First-principles data

Crystal	System	Method	Remark	Total electron-impact ionization cross section at 70 eV [Å²]	Total electron-impact ionization cross section at 100 eV [Å²]	Total electron-impact ionization cross section at 200 eV [Å²]	Total electron-impact ionization cross section at 500 eV [Å²]	Total electron-impact ionization cross section at 1000 eV [Å²]
gaseous LaMe3	name: trimethyllanthanum	binary-encounter-Bethe (BEB) theory on Hartree-Fock orbitals with an ωB97M-V threshold	not checked against measurements; Hartree-Fock's electronic state may differ from DFT's	16.9	16.0	12.2	6.90	4.12
gaseous GaH2(NHMe)	name: dihydrido(methylamido)gallium	binary-encounter-Bethe (BEB) theory on Hartree-Fock orbitals with an ωB97M-V threshold	not checked against measurements	8.99	8.77	7.11	4.36	2.73